Computed values

We ran LDA on the (112̄0) CrNaSe₂ surface [No. 166] (7.4-Å-thick slab) (remark: doubtful: it includes the strain energy of another functional's geometry) and found that its surface energy is 0.85 J m⁻².